Simulation summary

rhombohedral F6RbSb [R-3] was studied in r2SCAN+rVV10, where its ΔHf equals -2.83 eV/atom.
rhombohedral Bi3MgO6 [R-3] was studied in r2SCAN meta-GGA, where its ΔHf equals -1.47 eV/atom.
cubic CTl2Y6 [Fm-3m] was studied in r2SCAN meta-GGA, where its ΔHf equals -0.46 eV/atom.
ScZr2N3 [P-3m1] was studied in r2SCAN meta-GGA, where its ΔHf equals -2.04 eV/atom.